We ran HSE06 on Ba2CaGaO (space group P4/mmm) (remark: doubtful: the cell and its end members may not have kept one structure) and found that its mixing energy relative to Ca₃GaO and Ba₃GaO in the Pm3̄m structure is 9.902 meV atom⁻¹.
We ran PBEsol on Ba5CaGa2O2 (space group I4/mmm) (remark: doubtful: the cell and its end members may not have kept one structure) and found that its mixing energy relative to Ca₃GaO and Ba₃GaO in the Pm3̄m structure is 16.40 meV atom⁻¹.